Ni impurity in SiTi in Pnma (rich limits from the elemental reference phases or the onset of spontaneous vacancy formation, neglecting secondary compound phases) was studied in optB86b-vdW on r²SCAN geometries (remark: the same calculation in r2SCAN missed its lab check), where its equilibrium activation energy of diffusion by Ti vacancies, from its most stable site (Ti-rich) equals 9.02 eV and its equilibrium activation energy of diffusion by Ti vacancies, from its most stable site (Si-rich) equals 4.49 eV.